DFT results

| Compound | Case | Theory | Remark | Specific resistance of one spin channel alone (spin up) [fΩ m²] | Specific resistance of one spin channel alone (spin down) [fΩ m²] |
|---|---|---|---|---|---|
| Co in fcc Cu (at the Σ3 (111)[1-10] coherent twin STGB) | dopant on Cu site, 1.51 dopant atoms/nm² | r2SCAN + Landauer transport | this method missed its lab check on pure metals' clean boundaries; the solute hardly binds there; the solute's site lies off the boundary plane; the functionals differ widely on the added resistance; what a magnetic solute adds depends strongly on the functional; may not be converged | 0.0605 | 0.160 |